Calculated properties

compound & method & valence band lineup (Ag$_{2}$SeO$_{4}$ measured from CaB$_{2}$O$_{4}$) [eV] & conduction band lineup (Ag$_{2}$SeO$_{4}$ measured from CaB$_{2}$O$_{4}$) [eV] \\
\hline
Fddd Ag$_{2}$SeO$_{4}$(011) on a Pbcn CaB$_{2}$O$_{4}$(001) substrate & r2SCAN+rVV10 with HSE06 band edges & 0.22 & -4.97 \\